Simulation summary

| crystal | symmetry | case | theory | remark | result |
|---|---|---|---|---|---|
| ZrHfO₄ | P1̄ | boron substituting for hafnium, an ordered alloy | DFT-r2SCAN | - | distance from the B atom to its nearest neighbour, O (charge +3) 1.40 Å; displacement of the B atom from the lattice site (charge +3) 1.25 Å; distance from the B atom to its nearest neighbour, O (charge 0) 1.37 Å; displacement of the B atom from the lattice site (charge 0) 1.29 Å |
| monoclinic ZrO₂ | P2₁/c | interstitial boron atom | DFT-HSE06 | - | distance from the B atom to its nearest neighbour, O (charge +3) 1.43 Å; distance from the B atom to its nearest neighbour, O (charge +1) 1.41 Å; distance from the B atom to its nearest neighbour, O (charge -1) 1.49 Å |
| HfO2 | Pca21 | B on O's site, on the 4a site with 3 Hf + 1 O neighbours at a mean 2.21 Å | DD-RSH-CAM | - | distance from the B atom to its nearest neighbour, O (charge +5) 1.44 Å; displacement of the B atom from the lattice site (charge +5) 1.66 Å; distance from the B atom to its nearest neighbour, O (charge +3) 1.49 Å; displacement of the B atom from the lattice site (charge +3) 1.27 Å; distance from the B atom to its nearest neighbour, O (charge +2) 1.47 Å; displacement of the B atom from the lattice site (charge +2) 1.34 Å |
| normal spinel Al₂MgO₄ | - | boron substituting for oxygen | DFT-r2SCAN | this charge state isn't settled | distance from the B atom to its nearest neighbour, O (charge +5) 1.38 Å; displacement of the B atom from the lattice site (charge +5) 2.78 Å; distance from the B atom to its nearest neighbour, O (charge +3) 1.42 Å; displacement of the B atom from the lattice site (charge +3) 1.54 Å; distance from the B atom to its nearest neighbour, O (charge +2) 1.54 Å; displacement of the B atom from the lattice site (charge +2) 1.41 Å |
| rhombohedral TiBaO₃ | - | boron substituting for titanium | DD-RSH-CAM | this charge state isn't settled | distance from the B atom to its nearest neighbour, O (charge +3) 1.41 Å; displacement of the B atom from the lattice site (charge +3) 0.85 Å; distance from the B atom to its nearest neighbour, O (charge +2) 1.41 Å; displacement of the B atom from the lattice site (charge +2) 0.78 Å; distance from the B atom to its nearest neighbour, O (charge -1) 1.38 Å; displacement of the B atom from the lattice site (charge -1) 1.04 Å |
| GaInZnO₄ | R3m | boron substituting for oxygen, on the 3a site with 3 Ga neighbours at a mean 1.91 Å | DFT-r2SCAN | - | distance from the B atom to its nearest neighbour, O (charge +5) 1.38 Å; displacement of the B atom from the lattice site (charge +5) 2.50 Å; distance from the B atom to its nearest neighbour, O (charge +3) 1.39 Å; displacement of the B atom from the lattice site (charge +3) 2.49 Å |